Calculated properties

When the (100) surface of orthorhombic NaB₃H₈ (#31) is calculated with r2SCAN+rVV10, the ionization energy is 7.45 eV.